Computed values

- Sr2CN2F2 [P-3m1]: optB88-vdW (remark: without LO-TO splitting) ω<sub>max</sub>(Γ) 2071 1/cm